Nb2N (P-31m), Cl trapped at a vacancy of N, the lowest of the inequivalent N sites, Cl next to 6 Nb, including the vacancy's formation, Cl taken from Cl2 gas, removed N referred to the pure element | r2SCAN+rVV10 on rescaled r2SCAN geometries (remark: not checked against measurements) | solution energy E_sol excluding zero-point energy 5.05 eV | E_sol incl. r2SCAN ZPE 5.10 eV
cubic tantalum(IV) carbide (Fm-3m), Sn_Ta, chemical-potential range limited by precipitation of the pure elements or by vacancies forming spontaneously, without other compounds as competing phases | PBEsol on r2SCAN geometries (remark: not checked against measurements) | dissolution energy of Sn from bulk Sn (Ta-rich) 4.75 eV | dissolution energy of Sn from bulk Sn (C-rich) 4.32 eV
standard-density a-SiO2 network prepared by the bond-switch technique, one HF molecule, guest in the most stable position of one cell, its centre 2.63 Å from the nearest atom of the empty glass, nearest guest–host pair H–O at 1.70 Å | PBE0-D3(BJ) on r2SCAN+rVV10 geometries (remark: not checked against measurements; the glass is a bond-switching model) | solution energy E_sol (gas-phase reference, negative = bound) -0.49 eV
trigonal divanadium nitride (P-31m), F_i, energetically preferred site, F with 6 V and 8 N neighbors, referenced to F2 gas | RPBE on rescaled r2SCAN geometries (remark: not checked against measurements) | solution energy E_sol excluding zero-point energy 0.13 eV | E_sol incl. r2SCAN ZPE 0.15 eV
tetragonal niobium trialuminide (I4/mmm), K_Al, lowest-energy inequivalent site, rich limits bounded by the elemental phases or spontaneous vacancy formation, competing compounds not considered | PBEsol on r2SCAN geometries (remark: not checked against measurements) | dissolution energy of K from bulk K (Nb-rich) 4.62 eV | dissolution energy of K from bulk K (Al-rich) 5.19 eV
hexagonal tantalum(III) nitride (P-62m), Si_i | PBEsol on r2SCAN geometries (remark: not checked against measurements; may not be converged with the cell's size; it pushes an atom of N off its site) | Si defect formation energy (reference: elemental bulk Si) 6.39 eV
tetragonal Ti2CN (I41/amd), Pd_N, ordered phase of the alloy | PBEsol on r2SCAN geometries (remark: not checked against measurements) | Pd impurity formation energy, referenced to bulk Pd and N2 6.56 eV
cubic OsAl (Pm-3m), helium trapped by the aluminum vacancy, He coordinated by 7 Al + 7 Os, with an Os_Al antisite, including the vacancy formation energy, μ_He from He gas, μ_Al of elemental Al | r2SCAN+rVV10 on rescaled r2SCAN geometries (remark: not checked against measurements) | solution energy E_sol excluding zero-point energy 5.00 eV | E_sol incl. r2SCAN ZPE 5.09 eV
TiO2 (amorphous), one triplet O2 molecule, most stable location in one simulation box, center-to-nearest-atom distance in undisturbed glass: 2.29 Å, shortest O···O contact: 2.48 Å | rev-vdW-DF2 on r2SCAN+rVV10 geometries (remark: not checked against measurements; a learned potential made the glass; bonds of the glass change; the search can miss sites where the gas takes an electron or reacts) | solution energy E_sol (gas-phase reference, negative = bound) 0.98 eV
hexagonal Ta2AlC (P63/mmc), Ti_i | PBEsol on r2SCAN geometries (remark: not checked against measurements; a lower, disordered structure isn't counted; a lower resting form isn't counted; it pushes an atom of Al off its site) | Ti defect formation energy (reference: elemental bulk Ti) 2.46 eV
amorphous WO3, one He atom, at one cell's lowest site, centred 3.01 Å from the nearest atom of the undisturbed glass, closest contact He to O 3.02 Å | r2SCAN+rVV10 (remark: not checked against measurements; a learned potential made the glass; its cells are open ones, with large voids) | solution energy E_sol (gas-phase reference, negative = bound) -0.03 eV | ZPE correction to E_sol 0.01 eV
B atom dissolved interstitially in amorphous Zr41Si11N48, relaxation started from the biggest holes in the network, averaged over sites | r2SCAN meta-GGA (remark: not checked against measurements; a learned potential made the glass) | solution energy with respect to elemental bulk B 0.51 eV
CoSi2 (Fm-3m), Y on Co's site, rich limits set by the pure elements or spontaneous vacancies, ignoring other compounds | PBEsol on r2SCAN geometries (remark: not checked against measurements) | dissolution energy of Y from bulk Y (Co-rich) 4.06 eV | dissolution energy of Y from bulk Y (Si-rich) 2.32 eV
hexagonal hafnium metal (P63/mmc), one fluorine atom captured by a single vacancy, F adjacent to 3 Hf, relative to the vacancy-free host and F2 gas | PBEsol on rescaled r2SCAN geometries (remark: not checked against measurements) | solution energy E_sol excluding zero-point energy -1.79 eV | E_sol incl. r2SCAN ZPE -1.78 eV
Ti atom dissolved interstitially in amorphous Al3O3N, charge state q = +4, electron chemical potential at midgap, average over the cells' most stable sites | PBEsol on r2SCAN geometries (remark: not checked against measurements; a learned potential made the glass) | solution energy with respect to elemental bulk Ti -0.23 eV | solution energy referenced to the isolated Ti atom -6.06 eV
hexagonal niobium disilicide (P6222), boron trapped by the niobium vacancy, B coordinated by 4 Si, vacancy formation energy included, referenced to α-rhombohedral B and elemental Nb | r2SCAN meta-GGA (remark: not checked against measurements) | solution energy E_sol excluding zero-point energy 4.30 eV
orthorhombic titanium disilicide (Cmcm), Ge_i | RPBE on r2SCAN geometries (remark: not checked against measurements; it pushes an atom of Si off its site) | Ge defect formation energy (reference: elemental bulk Ge) 4.51 eV
W atom dissolved interstitially in amorphous W36Si14N50, relaxation started from the biggest holes in the network, averaged over sites | r2SCAN meta-GGA (remark: not checked against measurements; a learned potential made the glass; an estimate, as the glass settled further at some sites) | solution energy with respect to elemental bulk W 0.55 eV
tetragonal iridium(IV) oxide (P42/mnm), Sn_Ir | r2SCAN meta-GGA (remark: not checked against measurements) | Sn impurity formation energy, referenced to bulk Sn and bulk Ir -2.22 eV
cubic nickel disilicide (Fm-3m), Al_Si | RPBE on r2SCAN geometries (remark: not checked against measurements) | Al impurity formation energy, referenced to bulk Al and bulk Si -0.73 eV
an extra Be atom in amorphous Pd80Si20, relaxed from the largest voids, mean over sites | r2SCAN meta-GGA (remark: not checked against measurements; a learned potential made the glass) | solution energy with respect to elemental bulk Be -0.68 eV | solution energy at the saddle point of the lowest-barrier hop, relative to bulk Be -0.04 eV
Y atom dissolved interstitially in amorphous ZrB2, relaxation started from the biggest holes in the network, averaged over sites | r2SCAN meta-GGA (remark: not checked against measurements; a learned potential made the glass; the glass settled further at some sites) | solution energy with respect to elemental bulk Y 1.42 eV
cubic ruthenium monosilicide (Pm-3m), Ca_Ru | optB86b-vdW on r2SCAN geometries (remark: not checked against measurements; may not be converged with the cell's size) | Ca impurity formation energy, referenced to bulk Ca and bulk Ru 3.64 eV
cubic wolfram (Pm-3n), Ca_W, lowest-energy inequivalent site | RPBE on r2SCAN geometries (remark: not checked against measurements) | Ca defect formation energy (reference: elemental bulk Ca) 3.86 eV
hexagonal titanium (P63/mmc), Bi_Ti | r2SCAN meta-GGA (remark: not checked against measurements) | Bi defect formation energy (reference: elemental bulk Bi) -0.21 eV
Be atom dissolved interstitially in amorphous Zr41Si11N48, relaxation started from the biggest holes in the network, averaged over sites | RPBE on r2SCAN geometries (remark: not checked against measurements; a learned potential made the glass; the glass settled further at some sites) | solution energy with respect to elemental bulk Be -0.15 eV
Ni2Al3 (P-3m1), interstitial Cl, most stable site, Cl taken from Cl2 gas | RPBE on rescaled r2SCAN geometries (remark: not checked against measurements; the lowest interstitial has a host atom off its site, which may take a high barrier to reach; in the undisturbed crystal it would dissolve less, bind to vacancies much more strongly and perhaps move faster) | solution energy E_sol excluding zero-point energy 2.03 eV | E_sol incl. r2SCAN ZPE 2.05 eV
an extra Co atom in amorphous Na2Si2O5, charge -1, Fermi level at mid-gap, mean over cells' lowest sites | r2SCAN meta-GGA (remark: not checked against measurements; a learned potential made the glass) | solution energy with respect to elemental bulk Co 4.17 eV | solution energy referenced to the isolated Co atom -0.45 eV
Ni2Si (Pnma), Rh on Ni's site, the lowest of the inequivalent sites, rich limits set by the pure elements or spontaneous vacancies, ignoring other compounds | RPBE on r2SCAN geometries (remark: not checked against measurements) | dissolution energy of Rh from bulk Rh (Ni-rich) -0.39 eV | dissolution energy of Rh from bulk Rh (Si-rich) -1.16 eV
hexagonal tungsten monocarbide (P-6m2), Rh_W | r2SCAN meta-GGA (remark: not checked against measurements) | Rh impurity formation energy, referenced to bulk Rh and bulk W 2.18 eV
tetragonal Ta4N5 (I4/m), Ti_i | RPBE on r2SCAN geometries (remark: not checked against measurements) | Ti defect formation energy (reference: elemental bulk Ti) -0.75 eV
RhAl (Pm-3m), Cr on Rh's site | optB86b-vdW on r2SCAN geometries (remark: not checked against measurements) | Cr impurity formation energy, referenced to bulk Cr and bulk Rh 2.33 eV